{"formula": "Ni (nickel)", "case": "(111) surface plane, 4.0 Å film", "xc": "revPBE", "mean density of states in a window of roughly ±0.2 eV centred on EF [states/eV per atom]": 1.703, "spin polarization P close to the Fermi level [%]": -79.83, "largest local spin magnetic moment μ_spin [μ_B]": 0.756}
{"formula": "trigonal HfSeTe", "sg": "P3m1", "case": "2D form, 1 layer", "xc": "PW91", "mean density of states in a window of roughly ±0.2 eV centred on EF [states/eV per atom]": 0.223}
{"formula": "orthorhombic Ta₂AsP(010) slab", "sg": "Imm2", "case": "6.7 Å film", "xc": "optB88-vdW", "remark": "doubtful", "mean density of states in a window of roughly ±0.2 eV centred on EF [states/eV per atom]": 0.453}
{"formula": "MoO2", "sg": "Fd-3m", "case": "(001) surface, 6.1 Å film", "xc": "r2SCAN+rVV10", "mean density of states in a window of roughly ±0.2 eV centred on EF [states/eV per atom]": 0.350}
{"formula": "W3Re", "sg": "R-3m", "case": "(0001) surface, 4.5 Å film", "xc": "GGA-PBEsol", "mean density of states in a window of roughly ±0.2 eV centred on EF [states/eV per atom]": 1.216}
{"formula": "RuP", "sg": "Pnma", "xc": "GGA-PBEsol", "mean density of states in a window of roughly ±0.2 eV centred on EF [states/eV per atom]": 0.523}
{"formula": "trigonal WNb₂CN₂(112̄0) slab", "sg": "P3m1", "case": "4.4 Å film", "xc": "r²SCAN", "mean density of states in a window of roughly ±0.2 eV centred on EF [states/eV per atom]": 0.662}
{"formula": "tetragonal Sn₂Cu₂La(100) slab", "sg": "P4/nmm", "case": "9.0 Å film", "xc": "r²SCAN", "mean density of states in a window of roughly ±0.2 eV centred on EF [states/eV per atom]": 0.506}
{"formula": "hexagonal Sc₂SeTe₂", "sg": "P6̄m2", "xc": "GGA-PBE", "remark": "doubtful", "mean density of states in a window of roughly ±0.2 eV centred on EF [states/eV per atom]": 0.059}
{"formula": "rhombohedral AgCo", "sg": "R3̄m", "xc": "LDA", "mean density of states in a window of roughly ±0.2 eV centred on EF [states/eV per atom]": 1.276, "Fermi velocity averaged over the Fermi surface [10⁵ m/s]": 2.906, "spin polarization P close to the Fermi level [%]": -76.34, "largest local spin magnetic moment μ_spin [μ_B]": 1.722}
{"formula": "orthorhombic Co₂MoB₄(001) slab", "sg": "Immm", "case": "18.5 Å film", "xc": "GGA-PBEsol", "mean density of states in a window of roughly ±0.2 eV centred on EF [states/eV per atom]": 0.351}
{"formula": "HfTiN2", "sg": "P4/mmm", "xc": "GGA-PBEsol", "mean density of states in a window of roughly ±0.2 eV centred on EF [states/eV per atom]": 0.391, "Fermi velocity averaged over the Fermi surface [10⁵ m/s]": 7.656}
{"formula": "SrGaAl2As", "sg": "P3m1", "xc": "GGA-PBEsol", "mean density of states in a window of roughly ±0.2 eV centred on EF [states/eV per atom]": 0.270}
{"formula": "Ta2NbGe6", "case": "(001) film, about 14 Å thick ({0001} on the underlying hexagonal axes), with W for the outermost Ta", "xc": "GGA-PBE", "mean density of states in a window of roughly ±0.2 eV centred on EF [states/eV per atom]": 0.524}
{"formula": "cubic AlRu₂Nb", "sg": "Fm3̄m", "xc": "GGA-PBEsol", "mean density of states in a window of roughly ±0.2 eV centred on EF [states/eV per atom]": 0.075}
{"formula": "hexagonal PtMg₂Si(101̄0) slab", "sg": "P6₃/mmc", "case": "3.7 Å film", "xc": "LDA", "remark": "doubtful", "mean density of states in a window of roughly ±0.2 eV centred on EF [states/eV per atom]": 0.503}
{"formula": "orthorhombic MoB₄ (molybdenum tetraboride)", "sg": "Immm", "case": "(110) surface plane, 7.6 Å film", "xc": "LDA", "mean density of states in a window of roughly ±0.2 eV centred on EF [states/eV per atom]": 0.270}
{"formula": "Ba2N", "sg": "R-3m", "case": "(10-11) surface, 16.8 Å film", "xc": "r2SCAN+D3(BJ)", "mean density of states in a window of roughly ±0.2 eV centred on EF [states/eV per atom]": 0.494}
{"formula": "tetragonal Zr₂HfN₃", "sg": "I4/mmm", "xc": "LDA", "mean density of states in a window of roughly ±0.2 eV centred on EF [states/eV per atom]": 0.310}
{"formula": "monoclinic MoNbS₄", "sg": "Cm", "xc": "PBE+D3(BJ)", "mean density of states in a window of roughly ±0.2 eV centred on EF [states/eV per atom]": 0.491}
{"formula": "rhombohedral YLa(112̄0) slab", "sg": "R3m", "case": "3.7 Å film", "xc": "r²SCAN", "mean density of states in a window of roughly ±0.2 eV centred on EF [states/eV per atom]": 2.316}
{"formula": "cubic MnTe (manganese(II) telluride)", "sg": "Fm3̄m", "case": "(110) surface plane, 5.9 Å film", "xc": "GGA-PBEsol", "remark": "not the ground state", "mean density of states in a window of roughly ±0.2 eV centred on EF [states/eV per atom]": 0.793, "spin polarization P close to the Fermi level [%]": 5.71, "largest local spin magnetic moment μ_spin [μ_B]": 3.949}
{"formula": "L10 PtNi(110) slab", "case": "11.5 Å film", "xc": "LDA", "mean density of states in a window of roughly ±0.2 eV centred on EF [states/eV per atom]": 1.685, "spin polarization P close to the Fermi level [%]": -55.07, "largest local spin magnetic moment μ_spin [μ_B]": 0.787}
{"formula": "hcp yttrium(112̄0) slab", "case": "5.4 Å film", "xc": "rev-vdW-DF2", "mean density of states in a window of roughly ±0.2 eV centred on EF [states/eV per atom]": 2.099}